First-principles data

formula  space group  method  compression modulus [GPa]
MgNb2O4  Pbcn  r2SCAN  171
magnesium bichromate (MgCr2O7)  Pa-3  r2SCAN  40
ZrAu3  Pmmn  r2SCAN  159
AuInO2  P63/mmc  r2SCAN  140